First-principles data

When CoFeO(BO3) warwickite is calculated with r2SCAN+U, the site-averaged Co spin moment (incl. induced contributions) is 3 Bohr magnetons and the site-averaged Fe spin moment (incl. induced contributions) is 5 Bohr magnetons.